Computed values

Compound, Symmetry, Case, Method, Remark, Result
CaSn, #63, +2% strain applied along the [001] axis, TPSS, doubtful, average Fermi velocity 3.995 10⁵ m/s
In2SeS, P-6m2, +0.8% biaxial strain in the (0001) plane, DFT (LDA), -, calculated minimum vertical band gap 0.193 eV
NbWS4, -, "atomically thin sheet, isotropic in-plane strain of +1%", DFT-PBE, -, density of states within about 0.2 eV of the Fermi energy 0.430 states/eV per atom; E_strain 2.723 meV/atom; avg. in-plane σ_2D (tension > 0) 1.496 N/m
MnGaB3O7, Cmme, -, DFT (r2SCAN), -, largest local magnetic moment (spin contribution) 4.640 μB
Al5InN6, #164, -, PET-OMAD-S (machine-learned potential), -, atomic volume 9.0 Å³ per atom
Sb2Se2Te, -, "sheet, +3% biaxial strain in its plane", DFT (LDA), without LO-TO splitting, highest phonon wavenumber at q = 0 (without LO–TO splitting) 184 cm-1
VHf2IrO8, #44, 10 GPa, DFT-PBEsol, -, density of states within about 0.4 eV of the Fermi energy 0.209 states/eV per atom
MgHg4S4Se, #160, -, DFT-PBEsol, -, heat of formation -0.41 eV/atom